Formula & Space group & Case & Functional & Remark & Result \\
\hline
VSe & P-6m2, #187 & - & PET-OMAD-S (machine-learned potential) & - & G_VRH 93.57 GPa; Young's modulus (Voigt–Reuss–Hill average) 231.5 GPa; elastic modulus C11 232.0 GPa; elastic modulus C12 88.49 GPa; elastic modulus C13 91.81 GPa; elastic modulus C33 328.9 GPa \\
Ca4GeS5 & I4, #79 & - & v2-sregTM & - & direction-averaged hole mass m_h (harmonic mean) 0.640 m_e \\
Pt2Ti2GeSi & R3m, #160 & - & LDA & - & direction-averaged hole mass m_h (harmonic mean) 0.706 m_e; G_VRH 71.06 GPa; Young's modulus (Voigt–Reuss–Hill average) 188.7 GPa; elastic modulus C11 291.8 GPa; elastic modulus C12 135.8 GPa \\
HfCuGa & P-6m2 & - & HSE06 & - & cell volume per atom 16 Å3/atom \\
YLaO3 & P2_1/m, #11 & - & MS1 & - & computed energy band gap 4.4 eV \\
HfNbTa2N4 & Pmm2, #25 & - & r²SCAN+SOC & - & cell volume per atom 11 Å3/atom \\
Y2C3N6 & C2/m, #12 & -1.2% biaxial strain parallel to (001) & AM05 & - & computed smallest valence-to-conduction band gap at the same k-point 2.599 eV \\
EuPo & Fm-3m, #225 & - & HSE06 & doubtful & computed energy band gap 1.1 eV \\
AgInSn & P2/m & - & optB86b-vdW & - & DOS near E_F (about ±0.2 eV) 0.366 states/eV per atom \\
Au2SnS3 & Cc & - & PBEsol & - & direction-averaged hole mass m_h (harmonic mean) 0.900 m_e; G_VRH 9.45 GPa; Young's modulus (Voigt–Reuss–Hill average) 25.40 GPa; isotropic Poisson ratio (VRH) 0.343; v_L (polycrystal) 2.315 km s⁻¹ \\
TlBaO6I & P312, #149 & - & HSE06 & - & cell volume per atom 17 Å3/atom \\
TlLiSSe & I2_12_12_1, #24 & - & PBEsol & doubtful & static dielectric constant ε_0 13 \\
Ba2LiNS & P4/mmm, #123 & - & r²SCAN & doubtful: two programs disagree under PBEsol & ΔE_f -1.2 eV/atom \\
AuLaO2 & R-3m, #166 & +1.5% biaxial strain parallel to (0001) & BLYP & - & cell volume per atom 21 Å3/atom \\
Hf2CSn MAX phase & P6_3/mmc, #194 & under +6.75% shear between [1-100] and [0001] & r²SCAN & - & DOS near E_F (about ±0.2 eV) 0.362 states/eV per atom; strain energy 25.26 meV atom⁻¹; tangential stress 6.545 GPa \\
GaSc2Y3N6 & P4/mmm, #123 & - & r²SCAN & - & cell volume per atom 13 Å3/atom \\
GaCl2I & P-1, #2 & P = 2 GPa & MACE-MPA-0+D3(BJ) (machine-learned potential) & without LO-TO splitting & ω_max(Γ) 399 cm^-1 \\
CuNaS & P6_3/mmc, #194 & - & HSE06 & - & Debye characteristic temperature from elastic data 337.4 K \\
BaYTe2F & P4/mmm & - & HSE06 & - & computed smallest valence-to-conduction band gap at the same k-point 1.524 eV; direction-averaged hole mass m_h (harmonic mean) 0.394 m_e \\
SnHgAg2Se2Te2 & Fmm2, #42 & - & PET-OMAD-S (machine-learned potential) & - & K_0 46 GPa \\
AlGaN2 & Pmm2, #25 & - & vdW-DF2 & doubtful: it includes the strain energy of another functional's geometry & ΔE_f -1.1 eV/atom \\
WRu2Ag & Ama2 & - & PBEsol & - & DOS near E_F (about ±0.2 eV) 0.778 states/eV per atom; G_VRH 123.1 GPa; Young's modulus (Voigt–Reuss–Hill average) 321.5 GPa; isotropic Poisson ratio (VRH) 0.306; v_L (polycrystal) 5.577 km s⁻¹; aggregate shear-wave velocity V_S 2.947 km s⁻¹ \\
Ni4PdSc & F-43m, #216 & uniaxial strain ε = +3% along [110] & SG4 & - & DOS near E_F (about ±0.2 eV) 1.181 states/eV per atom; strain energy 7.555 meV atom⁻¹; σ (uniaxial, tension positive) 6.291 GPa \\
B4PAsSb2 & Amm2, #38 & -0.75% biaxial strain parallel to (010) & MS2 & - & computed smallest valence-to-conduction band gap at the same k-point 0.919 eV \\
Zn2HgTe3 & Imm2, #44 & - & GAM & - & Debye characteristic temperature from elastic data 174.2 K \\
WO2 & Fm-3m, #225 & +0.5% biaxial strain parallel to (001) & r²SCAN & - & lowest optical-branch frequency at the BZ center (negative for an imaginary mode) -243.2 cm^-1 \\
CaBa3P4As4 & Cm, #8 & - & MACE-MPA-0 (machine-learned potential) & doubtful: it relaxed to a cell whose proportions differ from the given one's by over 8% & G_VRH 17.34 GPa; Young's modulus (Voigt–Reuss–Hill average) 45.38 GPa; frequency of the highest optical mode at Γ in the computed cell 302.9 cm^-1; alloy formation enthalpy from the P21/m parent compounds BaPAs and CaPAs 23.71 meV atom⁻¹; isotropic Poisson ratio (VRH) 0.309; v_L (polycrystal) 3.729 km s⁻¹ \\
LaNbSi3 & P63/mmc & - & r²SCAN & - & resistivity ρ at 300 K 58 μΩ cm \\
MnHgBeTe3 & Imm2, #44 & - & HSE06 & not the ground state & computed energy band gap 1.3 eV \\
AuLaO & P4/nmm, #129 & - & r²SCAN & doubtful & average electron effective mass 0.32 m_e \\
Ni6InSn & P-6m2 & - & PBEsol & - & lowest optical-branch frequency at the BZ center (negative for an imaginary mode) 95.97 cm^-1; phonon-limited in-plane resistivity ρ_ab at 300 K 21.46 μΩ cm; c-axis ρ_e-ph at 300 K 11.33 μΩ cm; electron-phonon coupling constant λ 0.118; 300 K electron mean free path 14.84 nm \\
Ga3In3Sb2As3P & Cm, #8 & - & PBEsol & - & v_L (polycrystal) 4.188 km s⁻¹; aggregate shear-wave velocity V_S 2.329 km s⁻¹; Debye characteristic temperature from elastic data 258.3 K \\